When Li3ClBr2 (space group Imm2) is calculated with r2SCAN+SOC, the atomic volume is 23.4 A^3/atom.

We ran PET-OMAD-S (machine-learned potential) on Mg3Zn3Se5Te (space group P3m1) and found that its isotropic shear modulus μ (Hill approximation) is 17.53 GPa, its E_VRH is 47.19 GPa, its elastic modulus C11 is 75.50 GPa, its elastic modulus C12 is 41.22 GPa, its elastic modulus C13 is 34.14 GPa and its elastic modulus C33 is 89.11 GPa.